Computed values

rev-vdW-DF2 run on CCCCC adsorbed on the Ru(10-15) surface finished: shortest bond from adsorbate C to surface Ru = 2.04 Å, longest C-C bond length within the adsorbate = 1.50 Å